Computed values

[DFT (PBEsol)] Cd₂Au₃ in #12, uniaxially strained by +1% along [010]: volume per atom = 17.9 Å³ per atom
[PW91] NbMn2Al in Fm-3m: net magnetization = 0.50 μB/atom
[DFT (PBEsol)] Ta₂O₅ in #25, +2% isotropic strain within the (001) plane: maximum first-shell Ta–neighbour separation r_max = 2.528 Å, out-of-plane strain ε_⊥ for the (001) orientation = -1.140 %
[vdW-DF-cx] ZnCoO₂ in #187: density of states N(E) averaged over approximately E_F ± 0.2 eV = 0.564 states/eV per atom, spin polarisation in the vicinity of the Fermi level = -92.51 %, maximum local spin moment = 2.586 μ_B
[DFT (PBEsol)] AgSb in #194: density of states N(E) averaged over approximately E_F ± 0.2 eV = 0.425 states/eV per atom, ⟨v_F⟩ = 8.146 10⁵ m/s
[MACE-MPA-0 (machine-learned potential)] Hf5CN4 in R-3m: minimum optical phonon frequency ω_min at the Γ point (imaginary modes negative) = 70.56 1/cm
[rVV10] MnSb2Se4 in C2/m, spins ferromagnetic: net magnetization = 0.71 μB/atom
[DFT (PBE)] Bi₂Cd in #98 (remark: doubtful): density of states N(E) averaged over approximately E_F ± 0.2 eV = 0.140 states/eV per atom